tetragonal Nb₂Ba₅O₉ (I4/mmm) | GGA-PBEsol | phonon-limited resistivity at 300 K along the best direction: 16.48 μΩ cm | ratio of the highest to the lowest resistivity by direction: 319.40 | phonon-limited resistivity at 77 K by Ziman's formula: 2.41 μΩ cm | rise of the phonon-limited resistivity with temperature at 300 K: 0.439 % per K | Drude lifetime of the electrons at 300 K: 24.3 fs | plasma energy in PBEsol: 2.86 eV
ZnTi3N2 (P63/mmc) | r²SCAN | phonon-limited resistivity at 300 K along the best direction: 47.64 μΩ cm
cubic Co₃Fe (Fm3̄m) | GGA-PBEsol | phonon-limited resistivity at 300 K along the best direction: 3.66 μΩ cm | mean spin polarisation of a current that phonons alone scatter: 91 % | size of the mean spin polarisation of a current that phonons alone scatter: 91 % | largest spin polarisation along any direction of a current that phonons alone scatter: 91 %
potassium graphite (KC₈) | r²SCAN | phonon-limited resistivity at 300 K along the best direction: 7.05 μΩ cm
trigonal Cu₂SrNaSb₂ (P3̄m1) | r²SCAN | phonon-limited resistivity at 300 K along the best direction: 9.97 μΩ cm | ratio of the highest to the lowest resistivity by direction: 148.69 | phonon-limited resistivity at 77 K by Ziman's formula in r2SCAN: 2.62 μΩ cm | rise of the phonon-limited resistivity with temperature at 300 K in r2SCAN: 0.356 % per K | Drude lifetime of the electrons at 300 K in r2SCAN: 24.2 fs | plasma energy in r2SCAN: 3.68 eV
orthorhombic Ni₂Fe (Immm) | GGA-PBEsol | phonon-limited resistivity at 300 K along the best direction: 2.09 μΩ cm | mean spin polarisation of a current that phonons alone scatter: 89 % | size of the mean spin polarisation of a current that phonons alone scatter: 89 % | largest spin polarisation along any direction of a current that phonons alone scatter: 95 %
Mg2AgIn (P4/mmm), spin-orbit: if heavy | r²SCAN | phonon-limited resistivity at 300 K along the best direction: 7.28 μΩ cm | ratio of the highest to the lowest resistivity by direction: 1.54 | phonon-limited resistivity at 77 K by Ziman's formula in r2SCAN, with any correction for spin-orbit coupling: 1.66 μΩ cm | rise of the phonon-limited resistivity with temperature at 300 K in r2SCAN, with any correction for spin-orbit coupling: 0.348 % per K | Drude lifetime of the electrons at 300 K in r2SCAN, with any correction for spin-orbit coupling: 10.2 fs | plasma energy in r2SCAN, with any correction for spin-orbit coupling: 7.63 eV
FeCoNi6 (Fm-3m) | GGA-PBEsol | phonon-limited resistivity at 300 K along the best direction: 2.08 μΩ cm | mean spin polarisation of a current that phonons alone scatter: 93 % | size of the mean spin polarisation of a current that phonons alone scatter: 93 % | largest spin polarisation along any direction of a current that phonons alone scatter: 93 %
tetragonal Fe₂B (I4/mcm) | GGA-PBEsol | phonon-limited resistivity at 300 K along the best direction: 10.10 μΩ cm | mean spin polarisation of a current that phonons alone scatter: 48 % | size of the mean spin polarisation of a current that phonons alone scatter: 48 % | largest spin polarisation along any direction of a current that phonons alone scatter: 54 %
rhombohedral TiScN₂ (R3̄m), spin-orbit: if heavy | r²SCAN | phonon-limited resistivity at 300 K along the best direction: 14.61 μΩ cm | ratio of the highest to the lowest resistivity by direction: 1.07 | phonon-limited resistivity at 77 K by Ziman's formula in r2SCAN, with any correction for spin-orbit coupling: 0.74 μΩ cm | rise of the phonon-limited resistivity with temperature at 300 K in r2SCAN, with any correction for spin-orbit coupling: 0.489 % per K | Drude lifetime of the electrons at 300 K in r2SCAN, with any correction for spin-orbit coupling: 9.7 fs | plasma energy in r2SCAN, with any correction for spin-orbit coupling: 5.74 eV
tetragonal NiAcGe₂Si (I4mm) | GGA-PBEsol | phonon-limited resistivity at 300 K along the best direction: 8.73 μΩ cm | ratio of the highest to the lowest resistivity by direction: 3.51 | phonon-limited resistivity at 77 K by Ziman's formula: 1.60 μΩ cm | rise of the phonon-limited resistivity with temperature at 300 K: 0.374 % per K | Drude lifetime of the electrons at 300 K: 18.8 fs | plasma energy in PBEsol: 4.77 eV
NaCa2Ga2N2F (I4/mmm) | GGA-PBEsol | phonon-limited resistivity at 300 K along the best direction: 11.07 μΩ cm | ratio of the highest to the lowest resistivity by direction: 1359.46 | phonon-limited resistivity at 77 K by Ziman's formula: 2.62 μΩ cm | rise of the phonon-limited resistivity with temperature at 300 K: 0.374 % per K | Drude lifetime of the electrons at 300 K: 24.6 fs | plasma energy in PBEsol: 3.46 eV
orthorhombic Cu₃CoMnGd (Amm2) | GGA-PBEsol | phonon-limited resistivity at 300 K along the best direction: 18.93 μΩ cm | mean spin polarisation of a current that phonons alone scatter: -55 % | size of the mean spin polarisation of a current that phonons alone scatter: 55 % | largest spin polarisation along any direction of a current that phonons alone scatter: 58 %
KLa3Se4 (R-3m), spin-orbit: if heavy | r²SCAN | phonon-limited resistivity at 300 K along the best direction: 51.18 μΩ cm | ratio of the highest to the lowest resistivity by direction: 14.93 | phonon-limited resistivity at 77 K by Ziman's formula in r2SCAN, with any correction for spin-orbit coupling: 15.05 μΩ cm | rise of the phonon-limited resistivity with temperature at 300 K in r2SCAN, with any correction for spin-orbit coupling: 0.346 % per K | Drude lifetime of the electrons at 300 K in r2SCAN, with any correction for spin-orbit coupling: 8.8 fs | plasma energy in r2SCAN, with any correction for spin-orbit coupling: 2.73 eV
Hf3Ti2SnB8 (P-6m2) | GGA-PBEsol | phonon-limited resistivity at 300 K along the best direction: 8.26 μΩ cm | ratio of the highest to the lowest resistivity by direction: 2.11 | phonon-limited resistivity at 77 K by Ziman's formula: 1.05 μΩ cm | rise of the phonon-limited resistivity with temperature at 300 K: 0.447 % per K | Drude lifetime of the electrons at 300 K: 35.2 fs | plasma energy in PBEsol: 3.73 eV
LiZn3 (P63/mmc) | r²SCAN | phonon-limited resistivity at 300 K along the best direction: 6.66 μΩ cm | ratio of the highest to the lowest resistivity by direction: 1.02 | phonon-limited resistivity at 77 K by Ziman's formula in r2SCAN: 1.09 μΩ cm | rise of the phonon-limited resistivity with temperature at 300 K in r2SCAN: 0.367 % per K | Drude lifetime of the electrons at 300 K in r2SCAN: 12.3 fs | plasma energy in r2SCAN: 7.71 eV
hexagonal TiMgB₄ (P6/mmm) | GGA-PBEsol | phonon-limited resistivity at 300 K along the best direction: 5.72 μΩ cm | ratio of the highest to the lowest resistivity by direction: 3.93 | phonon-limited resistivity at 77 K by Ziman's formula: 0.13 μΩ cm | rise of the phonon-limited resistivity with temperature at 300 K: 0.625 % per K | Drude lifetime of the electrons at 300 K: 35.1 fs | plasma energy in PBEsol: 4.28 eV
Ca2ZrN2 (P-3m1), spin-orbit: if heavy | r²SCAN | phonon-limited resistivity at 300 K along the best direction: 10.75 μΩ cm | ratio of the highest to the lowest resistivity by direction: 17.02 | phonon-limited resistivity at 77 K by Ziman's formula in r2SCAN, with any correction for spin-orbit coupling: 1.15 μΩ cm | rise of the phonon-limited resistivity with temperature at 300 K in r2SCAN, with any correction for spin-orbit coupling: 0.448 % per K | Drude lifetime of the electrons at 300 K in r2SCAN, with any correction for spin-orbit coupling: 24.3 fs | plasma energy in r2SCAN, with any correction for spin-orbit coupling: 3.59 eV
orthorhombic AgPt₉CsGeSb₂ (Amm2) | r²SCAN | phonon-limited resistivity at 300 K along the best direction: 22.09 μΩ cm | ratio of the highest to the lowest resistivity by direction: 27.01 | phonon-limited resistivity at 77 K by Ziman's formula in r2SCAN: 7.23 μΩ cm | rise of the phonon-limited resistivity with temperature at 300 K in r2SCAN: 0.344 % per K | Drude lifetime of the electrons at 300 K in r2SCAN: 13.1 fs | plasma energy in r2SCAN: 3.31 eV
monoclinic Pd₂Na₄O (C2/c) | GGA-PBEsol | phonon-limited resistivity at 300 K along the best direction: 20.96 μΩ cm | ratio of the highest to the lowest resistivity by direction: 3.58 | phonon-limited resistivity at 77 K by Ziman's formula: 5.19 μΩ cm | rise of the phonon-limited resistivity with temperature at 300 K: 0.356 % per K | Drude lifetime of the electrons at 300 K: 36.7 fs | plasma energy in PBEsol: 2.18 eV
tetragonal Co₄Mn₂GeSi (P4/mmm) | GGA-PBEsol | phonon-limited resistivity at 300 K along the best direction: 11.48 μΩ cm | mean spin polarisation of a current that phonons alone scatter: 100 % | size of the mean spin polarisation of a current that phonons alone scatter: 100 % | largest spin polarisation along any direction of a current that phonons alone scatter: 100 %
monoclinic Rb₄O (P2/c) | r²SCAN | phonon-limited resistivity at 300 K along the best direction: 13.03 μΩ cm
CoPd3 (Pm-3m) | GGA-PBEsol | phonon-limited resistivity at 300 K along the best direction: 4.04 μΩ cm | mean spin polarisation of a current that phonons alone scatter: 77 % | size of the mean spin polarisation of a current that phonons alone scatter: 77 % | largest spin polarisation along any direction of a current that phonons alone scatter: 77 %
hexagonal Sn₇Ga₃Dy₆ (P6̄) | GGA-PBEsol | phonon-limited resistivity at 300 K along the best direction: 24.66 μΩ cm | ratio of the highest to the lowest resistivity by direction: 1.05 | phonon-limited resistivity at 77 K by Ziman's formula: 4.85 μΩ cm | rise of the phonon-limited resistivity with temperature at 300 K: 0.349 % per K | Drude lifetime of the electrons at 300 K: 15.6 fs | plasma energy in PBEsol: 3.54 eV